Computed values

ωB97M-V//r2SCAN+rVV10 predicts that WF6 on C-type (bixbyite) In2O3(111) after fluorination to 10.1 F per square nanometre (molecular adsorption, coverage 0.56 nm⁻²) (remark: not checked against measurements; one of several forms of this termination; a bond of the surface opens) has an electronic adsorption energy ΔE_ads, exothermic negative of -1.08 eV.
HSE06 at r2SCAN's lattice predicts that F on O's site next to interstitial H in wurtzite BeO (space group P63mc) (charge -2, Cs symmetry, local vibrational mode: the highest of 3) has a harmonic vibrational frequency (104-site supercell, single k-point) of 2059 cm-1.
PBEsol on rescaled r2SCAN geometries gives a freestanding 1.91 nm thick membrane with (100) surface orientation, made of cubic osmium monosilicide (space group Pm-3m) (13 atomic planes, both outermost planes Si, [010] transport at 300 K) (remark: not checked against measurements; functionals differ widely on its moments) a ballistic-limit G/W (chemical potential shift Δμ = -0.2 eV) of 16.3 G₀/nm, a ballistic-limit G/W (chemical potential shift Δμ = -0.1 eV) of 17.1 G₀/nm, a ballistic-limit G/W (chemical potential shift Δμ = +0.1 eV) of 13.8 G₀/nm and a ballistic-limit G/W (chemical potential shift Δμ = +0.2 eV) of 11.8 G₀/nm.
rev-vdW-DF2 predicts that the band of the Mo-O stretch of OH bonded to Mo (mixed with the torsion of OH bonded to Mo; 2 modes per cell) at the reacting site after the step O-MoOCl3* + H2O → O-MoOCl2(OH)* + HCl (earlier: MoOCl4 binds at O-H and loses Cl as HCl) on hydroxylated α-cristobalite SiO2(101) (single silanols, 4.9 OH/nm²) (simulation cell of 1.6 nm²) (remark: the product may have lower forms) has an avg. bond length (stretching bonds) of 1.836 Å.
r2SCAN ΔSCF on r2SCAN+rVV10 geometries predicts that a surface Ti atom (bonded to 5 O, and to S of the adsorbate; 2.6 Å below the adsorbate-free surface's top heavy atom) beside intact adsorbed EtSH on chlorinated rutile TiO2(110), with 2.6 terminal Cl and 2.6 bridging Cl per nm² (coverage = 0.87/nm2) (remark: its lab check passed, but had no case like this; its calibration, in a metal, may not carry over; less sure, as electrons probably drifted into a level that the hole pulls down; less sure for a transition metal in a compound) has an E_B(Ti 2p3/2) (adsorbate-free surface E_vac = 0, calibrated to one experimental line) of 464.22 eV.
r2SCAN predicts that an O atom (bonded to 4 Zn; 3.47 Å from the defect) at an O vacancy (charge 0; the missing O was bonded to 1 In and 2 Zn; nearest metals Zn at 1.6 Å, Zn at 1.7 Å, In at 1.8 Å, Zn at 2.8 Å and In at 3.0 Å) in amorphous In-Ga-Zn oxide (In:Ga:Zn = 1:1:4) (remark: such values missed their lab check; a learned potential made the glass) has a ¹⁷O C_Q of -0.96 MHz and an EFG tensor asymmetry of 0.76.
a collision-limit estimate on ωB97M(2)//PBE0-D3(BJ) gives the gas-phase reaction MoCl5(NH3) → MoCl5 + NH3 (remark: not checked against measurements) a log10 of the upper limit to the high-pressure-limit rate constant (s⁻¹) at 200 °C of 5.6, a log10 of the upper limit to the high-pressure-limit rate constant (s⁻¹) at 300 °C of 7.7 and a log10 of the upper limit to the high-pressure-limit rate constant (s⁻¹) at 400 °C of 9.1.
r2SCAN predicts that Mo_i in sapphire (aluminium oxide) (total magnetic moment 3 μB for q = +3 and 2 μB for q = +2) (remark: the same atoms are lower as another defect; such barriers missed their lab check, and real ones can be far lower) has a classical hole trapping barrier from configuration-coordinate potential energy curves, defect charge +2 before capture of 0.15 eV and a Marcus activation energy for hole capture by the defect in charge state +2 of 0.12 eV.
LAK on r2SCAN geometries gives an O atom (bonded to 2 In and 1 Zn; 3.87 Å from the defect) at interstitial H (charge -1; as H on metal; nearest metals Zn at 1.8 Å, In at 1.9 Å, Ga at 2.6 Å, Ga at 3.0 Å and In at 3.0 Å) in amorphous In-Ga-Zn-O (In:Ga:Zn = 3:2:1) (remark: such values missed their lab check; a learned potential made the glass; usually not the lowest form at this charge; the sign means little, as η is near 1) a ¹⁷O C_Q of 3.61 MHz.
r2SCAN on HSE06 geometries gives S on Si's site next to Se on Si's site in diamond cubic Si (space group Fd-3m) (charge +1, spin 1/2, about C3v symmetry, nucleus: S with 3 Si at 2.29 Å, part of the defect, 2.29 Å from the atom with the most spin) (remark: probably depends on the cell's size; sensitive to the k-mesh; the isotropic part lacks core polarization) an A_iso(³³S) of 113 MHz and a dipolar part T of the ³³S hyperfine tensor (A∥ = A_iso + 2T) of 1.13 MHz.
RPBE//r2SCAN+rVV10 predicts that the reaction NH2* → NH* + H* (decomposition of an adsorbed fragment; the group's H moves to a surface C atom that is bonded to its site) at two bonded surface atoms (C-NH2 and bare C) on otherwise hydrogen-covered diamond (110) surface (simulation cell of area 1.07 nm²) (remark: r2SCAN+rVV10 missed its lab check on barriers) has a barrier height ΔE‡ of 1.61 eV and an activation barrier for the reverse reaction of 1.57 eV.
ωB97M-V/C-PCM//B3LYP-D4 predicts that OH⁻-mediated Nb–O bond scission in the Nb2O5 model cluster NbO(OH)2-ONbO(OH)2 in water (hydrolytic pathway, 1 M etchant, 3 added explicit waters) (remark: this method missed its lab check; rough, as its top isn't a saddle; the metal has fewer neighbors than in many solids, so may react far more easily than its film; the metal may hold too few waters; ωB97M-V's barriers on metals are below measured ones; forms with a further bridge, which can be much lower, were left out) has a Δ‡G at 25 °C (greatest increase from the reactants or any preceding local minimum) of 26.5 kJ/mol and a log10 of the Eyring rate constant per bond (s⁻¹) at 25 °C and 1 M etchant of 8.2.
PBEsol at r2SCAN's lattice predicts that Li_Ga-Mn_Ga in gallium(III) nitride (charge -1, Cs symmetry, local vibrational mode: the 3rd highest of 7, mostly of atoms other than the defect's Li, in a phonon gap) (remark: its lab check passed, but had no case like this) has a vibrational frequency in the harmonic approximation of 480 cm-1.
r2SCAN+rVV10//rev-vdW-DF2 predicts that CH3NH adsorbed on Al-terminated D023-ZrAl3(110) (remark: the same calculation in rev-vdW-DF2 missed its lab check) has an energy of formation from CH4(g), NH3(g) and H2(g) of -0.59 eV.
TASK gives oxygen interstitial close to the amorphous HfO2/amorphous Al2O3 interface (0.1 Å from interface 2 inside amorphous Al2O3, coordinated by 1 Al + 2 Hf + 1 O in the 0 charge state and by 1 Al + 2 Hf in the -2 state) (remark: one site in one model; a metastable level in HSE06; not converged with the cell's size; the same calculation in HSE06 missed its lab check) a (0/-1) charge transition level above the a-HfO2 VBM of 1.09 eV and a (-1/-2) charge transition level above the a-HfO2 VBM of 0.72 eV.
LAK on r2SCAN geometries gives the 12 In atoms in a-InGaO (In:Ga = 1:5) (defect-free, melt-quenched sample 7) (remark: such values missed their lab check, which had only other elements; a learned potential made the glass) a mean absolute C_Q(¹¹⁵In) (all sites) of 206 MHz, a ⟨abs(C_Q)⟩ of ¹¹⁵In over the 4 sites with 5 In–O bonds each of 196 MHz and a ⟨abs(C_Q)⟩ of ¹¹⁵In over the 6 sites with 6 In–O bonds each of 178 MHz.
LAK on r2SCAN geometries gives an O atom (of a hydroxyl; neighbours Ga at 1.95 Å (which has 5 O), Ga at 2.06 Å (5 O), In at 2.39 Å (6 O); H at 0.973 Å; 0.97 Å from the defect) at interstitial H (charge +1; as a hydroxyl; nearest metals Ga at 2.3 Å, Ga at 2.4 Å, In at 2.8 Å, Ga at 3.0 Å and Ga at 3.0 Å) in a-InGaO (In:Ga = 1:2) (remark: such values missed their lab check; a learned potential made the glass) a ¹⁷O C_Q of 6.49 MHz and an EFG tensor asymmetry of 0.89.
r2SCAN+rVV10 predicts that a single Cu adatom on Ta-substituted Al(111) (Ta in 1/4 of the top layer) (remark: the adatom is metastable, as it's lower once it enters or rearranges the surface; the added element's arrangement is assumed) has an adatom–Al bond length (shortest) at the most stable site of 2.48 Å, a h_ad at the global-minimum site (zero at the clean surface's outermost atom) of 1.72 Å, an atoms-in-molecules (AIM) charge at the lowest-energy site of -0.81 e and an adatom local spin magnetic moment, magnitude, by Hirshfeld analysis at the energetically most favourable site of 0.00 Bohr magnetons.
rev-vdW-DF2 gives the reaction AlCpI2* → AlCpI* + I* on Al-terminated Ni2Al3(10-11) a d(Al–I) at the transition state for the bond being cleaved of 2.99 Å, an imaginary frequency of the transition state (magnitude, rigid slab) of 16 cm-1, a total net Bader charge of the adsorbed species in the TS geometry of -2.34 e and a ZPE difference between transition state and initial state of -0.03 eV.
PBEsol predicts that the band of the Mo-F stretch of F bonded to Mo and Ru (mixed with the skeletal bend at Mo bonded to five F and three Ru; skeletal bend at Ru bonded to F and 9 Ru; the lower in wavenumber of 2 such; one mode per cell) at the reacting site after the step MoF6 → MoF5* + F* on clean (0001) surface of ruthenium (simulation cell of 1.0 nm²) (remark: such values missed their lab check in r2SCAN+rVV10; the product may have lower forms) has a vibrational frequency in the harmonic approximation of 380 cm-1.
r2SCAN gives O_i in the interfacial region of SiO2 on Si(110) (3.2 Å into the amorphous SiO2 from interface 1, bonded to 2 Si at charge 0, bonded to 1 H + 1 Si at charge -2, Fermi level at the VBM of Si, against O2 molecules) (remark: one site in one model; its rebonding leaves an atom further out short of a bond; the defect moves or rebonds away from this site; not converged with the cell's size; not checked against measurements) a ΔE_f, charge state -2 of 0.03 eV.
LAK on r2SCAN geometries predicts that an O atom (bonded to 3 In and 1 Zn; 3.86 Å from the defect) at an O vacancy (charge +2; the missing O was bonded to 3 In; nearest metals In at 1.9 Å, In at 2.0 Å, In at 2.2 Å, In at 3.7 Å and In at 3.9 Å) in a-InZnO (In:Zn = 5:1) (remark: such values missed their lab check; a learned potential made the glass) has a ¹⁷O C_Q of -2.91 MHz.
PBE0-D3(BJ)/SMD//B3LYP-D4 predicts that cleavage of the Si–C bond in Si(OH)3-CH3, a molecular model of low-k organosilicate glass, by the HF2⁻ ion in water (no further explicit waters, etchant at 1 mol/L, associative path) (remark: this method missed its lab check; with so few waters the separated reactants lie too high, so the etchant seems too reactive) has a G(reactant complex) − G(separated reactants) at 25 °C of -6.5 kJ/mol, a ΔG_TS1 relative to the sum of the isolated reactants (Si–F bond making, T = 25 °C) of 60.3 kJ/mol, a free energy of the adduct intermediate relative to the isolated reactants at 25 °C of 33.4 kJ/mol, a Gibbs free energy of TS2 (Si–C bond cleavage with H transfer) relative to the separated reactants at 25 °C of 140.2 kJ/mol and a relative Gibbs energy of the post-reaction complex (25 °C, separated reactants as zero) of -96.9 kJ/mol.
rev-vdW-DF2//r2SCAN+rVV10 gives SiH3(NMe2) adsorbed on bare β-Si3N4(10-10) (molecular adsorption, coverage 0.76 nm⁻²) (remark: not checked against measurements; at best metastable, as a reacted form is lower in r2SCAN+rVV10) an electronic adsorption energy ΔE_ads, exothermic negative of -2.55 eV.
HSE06 predicts that H interstitial in amorphous In-Ga-Sn-O (In:Ga:Sn = 1:1:1) (electron chemical potential at the CBM, ½H2 as the reservoir) (remark: a learned potential made the glass; not checked against measurements) has a formation energy standard deviation among defect sites, charge +1 of 0.27 eV and a formation energy standard deviation across sites (charge -1, -1 state restricted to the hydride) of 0.33 eV.
ωB97X-D3(BJ) predicts that gaseous AlMe2(NC4H8)⁺ (doublet, cation of: dimethyl(pyrrolidino)aluminium) has a distance from central Al to ligand C of 1.921 Å, a r(Al-N) of 1.948 Å, a θ_C-Al-C of 140 degrees and a bond angle ∠(C–Al–N) of 110 degrees.
r2SCAN + transition-state theory gives interstitial O in amorphous In-Ga-Zn oxide (In:Ga:Zn = 5:1:6) (mean over sites) (remark: a learned potential made the glass; not checked against measurements; it may sooner change its charge at some sites; a lower hop is often missed) a log10 of the lowest-barrier hop rate per second, charge -2, spare oxide ion moving on, at 100 °C of 2.7, a log10 of the lowest-barrier hop rate per second, charge -2, spare oxide ion moving on, at 250 °C of 5.5 and a log10 of the lowest-barrier hop rate per second, charge -2, spare oxide ion moving on, at 400 °C of 7.1.
DD-RSH-CAM predicts that Re_Al in monoclinic ordered Sc0.125Al0.875N (space group Cm) (alloy with ordered site occupancy, 2a crystallographic site with 4 adjacent nitrogen atoms, 1.91 Å away on average) has a shortest Re–N bond length, q = +1 of 1.94 Å, a distance of the Re atom from the lattice site, charge +1 of 0.36 Å, a shortest Re–N bond length, q = 0 of 1.96 Å, a distance of the Re atom from the lattice site, charge 0 of 0.39 Å, a shortest Re–N bond length, q = -1 of 1.93 Å and a distance of the Re atom from the lattice site, charge -1 of 0.42 Å.
rev-vdW-DF2 gives Zn on S's site in free-standing monolayer 2H-MoS2 a charge state with the lowest formation energy at midgap E_F of 0.00 e.
r2SCAN+rVV10 gives the reaction Zr-O + H2S → Zr-SH + H-O of one molecule with one Zr-O bond in a-ZrO2 (scission of one 1.96 Å bond chosen for its low-energy product, with 6 O around the attacked zirconium and 2 Zr subtending 146° at the leaving oxygen) (remark: not checked against measurements; a learned potential made the glass; other bonds change too; the search is unsure in glasses with a metal) a reactant complex energy with respect to the isolated molecule and the empty glass of 0.79 eV.
RPBE ΔSCF on r2SCAN+rVV10 geometries predicts that an O atom (in C3CoO3; bonded to C, and to Ti of the surface; O-C 1.18 Å, O-surface Ti 2.43 Å) of reacted Co(CO)3(NO) (split into C3CoO3 (on Si and Ti), N (on Si and Ti) and O (on Si and Ti)) on bare, unpassivated (001) surface of the C54 polymorph of TiSi2 (coverage = 0.64/nm2) (remark: its lab check passed, but had no case like this; the thin slab distorts; the surface is metastable, as it has a lower form; other products may be lower) has an O 1s BE (vs. E_F, one-point calibration to experiment) of 532.65 eV.
PBEsol predicts that interstitial F atom in a stack of amorphous HfO2 and amorphous SiO2 contacted on both sides by TiN(001) electrodes, with 1.7 additional O atoms per square nanometre (2.0 Å from the electrode's outer plane at interface 2 (with the amorphous SiO2), 8.6×10¹³ per cm²) (remark: one site in one model; only its sign was checked against measurements) has a ΔΦ_e, positive for increasing effective work function of 0.09 eV.